We ran r2SCAN on tetragonal Ba1 C4 V4 in P-42m and found that its total magnetic moment per atom is 0.00 μB per atom.
We ran r2SCAN on orthorhombic Ba4 C2 Hf2 O7 in Pmma and found that its total magnetic moment per atom is 0.00 μB per atom.
We ran r²SCAN+U on bixbyite-type titanium(III) oxide and found that its total magnetic moment per atom is 0.40 μB per atom.
When monoclinic Nb3 O19 P3 Ti2 in P2/c is calculated with r2SCAN, the total magnetic moment per atom is 0.00 μB per atom.
We ran HSE06 on AgCuAl2O4 in P-6m2 and found that its total magnetic moment per atom is 0.00 μB per atom.
When orthorhombic Ba1 Co3 Fe3 K1 in Amm2 is calculated with r2SCAN, the total magnetic moment per atom is 0.00 μB per atom.
When ZrP2Se6 in R3 is calculated with optB86b-vdW, the total magnetic moment per atom is 0.00 μB per atom.
We ran r2SCAN on orthorhombic B1 C1 Re3 in Cmcm and found that its total magnetic moment per atom is 0.00 μB per atom.
We ran r2SCAN on rhombohedral Bi1 Mn3 Sn1 in R-3m and found that its total magnetic moment per atom is 0.00 μB per atom.
We ran HSEsol on monoclinic Ag1 B1 Hg23 Mg7 S32 in Cm and found that its total magnetic moment per atom is 0.00 μB per atom.
We ran r2SCAN on monoclinic Au1 Cu5 Na9 Pt14 Rb1 in C2/m and found that its total magnetic moment per atom is 0.00 μB per atom.
We ran r2SCAN on orthorhombic La1 Mg1 O4 Y1 in Pnma and found that its total magnetic moment per atom is 0.00 μB per atom.
We ran rev-vdW-DF2 on triclinic Cu1 Pt3 Sn4 Te4 in P1 and found that its total magnetic moment per atom is 0.00 μB per atom.
We ran r2SCAN on rhombohedral O12 V1 Zn11 in R3 (remark: the magnetic order is undecided) and found that its total magnetic moment per atom is 0.09 μB per atom.
When monoclinic Ba2 C1 F12 Li1 O3 Rb1 Th4 in C2/m is calculated with r²SCAN+rVV10, the total magnetic moment per atom is 0.00 μB per atom.
When cubic Ag1 Na1 in Fm-3m is calculated with r²SCAN+rVV10, the total magnetic moment per atom is 0.00 μB per atom.
When rhombohedral N1 Sc3 Zr1 in R-3m is calculated with r2SCAN (remark: the magnetic order is undecided), the total magnetic moment per atom is 0.09 μB per atom.
We ran HSE06 on tetragonal potassium metagallate (KGaO2) in I-42d and found that its total magnetic moment per atom is 0.00 μB per atom.
When Ni2GaGe2 in P3m1 is calculated with r2SCAN, the total magnetic moment per atom is 0.00 μB per atom.
We ran r2SCAN on orthorhombic B12 Ir12 Na1 Sr4 in F222 and found that its total magnetic moment per atom is 0.00 μB per atom.
When monoclinic hafnium tritelluride (HfTe3) in P21/m is calculated with vdW-DF-cx, the total magnetic moment per atom is 0.00 μB per atom.
When tetragonal Ca5 Sb1 Si2 in I4/mcm is calculated with r2SCAN (remark: the magnetic order is undecided), the total magnetic moment per atom is 0.12 μB per atom.
When tetragonal Ge1 O6 W2 in P42/mnm is calculated with r2SCAN, the total magnetic moment per atom is 0.00 μB per atom.
When hexagonal Ca1 Si3 Sr2 Ti3 in P63/mcm is calculated with r2SCAN, the total magnetic moment per atom is 0.00 μB per atom.